Computed values

gaseous CrOCl, name: chlorooxochromium / binary-encounter-Bethe (BEB) theory on G0W0 levels//ωB97X-D3(BJ) (remark: not checked against measurements) / maximum of the total ionization cross section σ_ion(E) for electron collisions 8.36 Å² / electron energy at which the ionization cross section peaks 86 eV
4H-SiC (P6_3mc), complex of the Si vacancy and vanadium at the Si position, S = 1 defect in 4H, Q = -1, occupying Si_h and Si_k, ~Cs symmetry / PBEsol on HSE06 geometries / spin population summed over all C atoms 1.86 electrons / spin population summed over all Si atoms 0.16 electrons / spin population summed over all V atoms -0.02 electrons
initially clean MgO(100) in which O is replaced by 2 Cl, 5.7 per square nanometre, recoil ejection of MgCl from the surface, outward kick normal to the surface on all of MgCl including shared ligands, 5 Mg-Cl and 1 Cl-Mg bonds to the surface, Mg 1.42 Å below the highest atom, A = 1.41 nm², T = 0 K / r²SCAN / mean magnesium-chlorine bond length to the surface before the kick 2.60 angstrom / Cl–Mg internuclear separation for the bond holding it to the surface before the recoil is applied 2.41 angstrom / pre-kick Mg-Cl bond length in the group 2.42 angstrom / total Bader charge of the group before recoil 0.87 e / Bader partial charge on the recoil magnesium atom before it is kicked 1.70 e / mean Bader charge ⟨q_Cl⟩ of its bonding partners before the recoil -0.86 e
monoclinic ZrO2 (P21/c), C on O's site next to Ga on Zr's site, charge +2, spin 1/2, on the O site with 3 Zr at a mean 2.09 Å, about C1 symmetry, nucleus: Zr with 6 O at 2.02 to 2.28 Å and 1 C at 2.68 Å, 2.68 Å from the atom with the most spin / PBEsol on HSE06 geometries (remark: the isotropic part lacks core polarization) / anisotropic component (A∥ − A_iso)/2 of the ⁹¹Zr hyperfine tensor -8.52 MHz
surface reaction SiI2OH(a) → SiIOH(a) + I(a) on the Si termination of hexagonal MoSi2(10-11) / harmonic transition-state theory on optB88-vdW//rev-vdW-DF2 (remark: the same calculation in rev-vdW-DF2 missed its lab check on barriers; the barrier may be too low, as DFT didn't follow the whole path) / log10 k_fwd (s⁻¹) at 200 °C 11.6 / log10 k_fwd (s⁻¹) at 300 °C 11.8 / log10 k_fwd (s⁻¹) at 400 °C 12.0
In-Ga-O in the amorphous phase (In:Ga at. ratio 1:2), O atom (bonded to 3 In and 1 Ga; 3.12 Å from the defect) at an O vacancy (charge +2; the missing O was bonded to 2 In and 1 Ga; nearest metals In at 1.6 Å, Ga at 2.6 Å, In at 2.6 Å, Ga at 3.1 Å and Ga at 3.6 Å) / r²SCAN (remark: not checked against measurements; a learned potential made the glass; includes a lasting rearrangement of the glass; without the cell's charged background, about 0.2 eV higher per unit of positive charge; with the core hole its sign may differ) / O 1s binding energy shift in the initial-state approximation, relative to the O mean in the pristine film 0.25 eV / O 1s binding energy shift in the initial-state approximation, relative to the same atom without the defect 0.12 eV
a single Nb adatom on bare Si(100), with buckled dimers (p(2×2)) / rev-vdW-DF2 (remark: the same calculation in r2SCAN+rVV10 missed its lab check on metal adatoms) / adsorption energy relative to the free atom (negative = bound) -6.168 eV
AlN(0001) with 0.75 F per top-layer Al atom, C atom (bonded to 3 H and Ga) of intact adsorbed GaMe3, θ = 1.00 nm⁻² / HSE06 ΔSCF on r2SCAN+rVV10 geometries (remark: not checked against measurements; the slab has an unscreened polarization field; at best metastable, as a reacted form is lower; a bond of the surface opens) / C 1s BE shift relative to C coordinated to 3 H and one Ga in trimethylgallium (TMG) vapor -0.04 eV
reaction Mo(acac)3* → Mo(acac)2* + acac* on Mo(110) precovered with 1.1 acac per nm², 1.75 nm² cell, acac: acetylacetonate / RPBE//rev-vdW-DF2 (remark: the barrier may be far too high, as the path may not begin at the reactant's lowest pose; the layer rearranges into a higher form than its reference, and a lower one may exist; close to its periodic image, so may depend on the cell's size; the search may have missed a lower arrangement of the layer; no saddle, and the path may rise further) / highest energy on the proposed pathway, relative to the vapour-phase reactant 0.00 eV
Al-doped antipolar orthorhombic Pbca HfO2 with 12.5% Al on the cation sites and 3.12% charge-compensating O vacancies on the O sites, epitaxially strained to the (111) plane of the polar phase at -2% biaxial strain, in its own lowest-energy orientation, single Hf28Al4O62 SQS / r²SCAN (remark: not checked against measurements) / shortest pseudocubic lattice parameter 4.955 angstrom / middle pseudocubic lattice parameter 4.999 angstrom / largest pseudocubic lattice parameter 5.184 angstrom
O vacancy near the HfO2/Ga-terminated GaAs(001) interface, 4.4 Å into the amorphous HfO2 from interface 2, the lower cation-terminated (001) face of GaAs against HfO2, at a site bonded to 3 Hf / HISS (remark: one site in one model; a lower structure may be missing; the same calculation in HSE06 missed its lab check) / spacing of the (q/q−1) and (q+1/q) charge transition levels, U_eff = ε(q/q−1) − ε(q+1/q), at q = +1 0.18 eV
SiCl4 adsorbate on delta-Ni2Si(100) indexed with b < a < c, Ni termination, precovered with O at 7.6 nm⁻², A = 1.05 nm² / rev-vdW-DF2 (remark: the surface itself rearranges; the layer rearranges into a lower form than its reference; may include a further rebuilding of the surface) / shortest Cl-Ni distance (adsorbate Cl, surface Ni) 2.40 angstrom / longest intra-adsorbate Cl-Si bond length 2.08 angstrom